{"formula": "vacuum-separated ZrO2 (101) slab containing 6 cation planes and constructed from the tetragonal structure (space group P42/nmc)", "case": "Sc one cation layer below the outermost, 2 Sc-for-Zr substitution and 1 missing O per 45 Å² cell, nothing adsorbed, axes of the 3.6 × 3.6 × 5.2 Å cell", "xc": "r2SCAN on r2SCAN+rVV10 geometries", "remark": "the same calculation in r2SCAN+rVV10 missed its lab check; the doped film is only metastable; the doped film is only metastable with the dopants in the middle; includes a rearrangement of a face with the dopants in the middle", "segregation energy from the film center, negative if favorable [eV per Sc]": -0.468}
{"formula": "freestanding (001)-oriented monoclinic Hf0.5Zr0.5O2 (P21/c) thin film with a thickness of 6 cation layers", "case": "2×1 cell with Hf and Zr in alternating planes, unpassivated surfaces, 2 Sc replacing Hf and 1 O vacancy per 53-Å² cell, dopants in cation layer 2 counted from the side with the lower vacuum level before doping", "xc": "r2SCAN on r2SCAN+rVV10 geometries", "remark": "the same calculation in r2SCAN+rVV10 missed its lab check", "segregation energy from the film center, negative if favorable [eV per Sc]": -0.117}